{"formula": "CdO", "sg": "Fm-3m", "case": "(001) surface, 20.9 Å film", "xc": "revPBE+D3(BJ)", "remark": "doubtful: it includes the strain energy of another functional's geometry", "surface energy [J/m²]": 0.95, "observed": "CdO (Fm-3m): mean surface energy 0.5 J/m² (rough surface enthalpy from heat of dissolution of powder, heat of solution calorimetry)"}
{"formula": "Sb4Se3Te3", "sg": "P-1", "xc": "rVV10", "calculated energy gap between occupied and unoccupied states [eV]": 0.092}
{"formula": "In2SeS", "sg": "Pmn2_1", "xc": "DFT (PBEsol)", "cell volume per atom [Å³/atom]": 24.3}
{"formula": "(11-20) GaLiGe surface", "sg": "P6_3mc", "case": "film thickness 10.5 Å", "xc": "DFT-LDA", "CBM depth below vacuum [eV]": 4.19}
{"formula": "K2Zn6O7", "sg": "P42/mnm", "case": "(110) surface, 7.7 Å film", "xc": "WC", "CBM depth below vacuum [eV]": 3.45}
{"formula": "Al5GaIn2N8", "sg": "P3m1", "case": "neutral V(Al) (site 4 of 5), supercell of 48 atoms", "xc": "DFT (PBE)", "remark": "doubtful: the moment doesn't fit the electron count, so bands are partly filled on this k-mesh", "M_tot per cell [Bohr magnetons]": 2.679, "largest atomic spin magnetic moment [Bohr magnetons]": 0.396}
{"formula": "(110) SrBaO2 surface", "sg": "P4/mmm", "case": "film thickness 5.4 Å", "xc": "PBE0@PBE", "valence band maximum below the vacuum level [eV]": 4.42}
{"formula": "(100) Cu3Ag2Ni surface", "sg": "C2/m", "case": "film thickness 8.0 Å", "xc": "DFT (PBEsol)", "vacuum work function [eV]": 4.46}
{"formula": "(010) SnGe2Te3 surface", "sg": "Cm", "case": "film thickness 6.5 Å", "xc": "TPSS", "CBM depth below vacuum [eV]": 4.25}
{"formula": "bismuth (Bi)", "case": "slab model of the (11-20) surface, approx. thickness 12 Å, Sn instead of the outermost Bi", "xc": "hybrid DFT (HSE06)", "calculated E_g [eV]": 0.00}
{"formula": "wurtzite CdTe", "sg": "P63mc", "case": "neutral Cd vacancy, 36-atom cell, Te-rich", "xc": "DFT (PBEsol)", "remark": "doubtful", "ΔE_f [eV]": 1.72}
{"formula": "SbGaSe2Te", "sg": "R3m", "case": "two-dimensional crystal, 1L nanosheet", "xc": "optB88-vdW", "remark": "doubtful: it includes the strain energy of another functional's geometry", "ΔH_f [eV atom⁻¹]": -0.20}
{"formula": "(11-20) LiNbO3-type zinc metastannate surface", "sg": "R3c", "case": "film thickness 5.4 Å", "xc": "DFT (PBE)", "surface energy [J/m²]": 1.09}
{"formula": "titanium monoselenide (TiSe)", "sg": "P6_3/mmc", "case": "neutral V(Se), supercell of 36 atoms", "xc": "GFN1-xTB (tight binding)", "density of states within about 0.4 eV of the Fermi energy [states/eV per atom]": 3.348}
{"formula": "low cristobalite (silica)", "case": "(100) surface, film thickness 10.2 Å", "xc": "HSE06@PBE", "calculated E_g [eV]": 4.09, "observed": "bulk SiO2 (amorphous, fused silica): band gap 8.9 eV"}
{"formula": "cobalt aluminide (CoAl)", "sg": "R-3m", "xc": "revPBE", "density of states within about 0.2 eV of the Fermi energy [states/eV per atom]": 0.901, "average Fermi velocity [10⁵ m/s]": 3.305, "electron spin polarization in an energy window around E_F [%]": -43.46, "largest atomic spin magnetic moment [Bohr magnetons]": 0.742}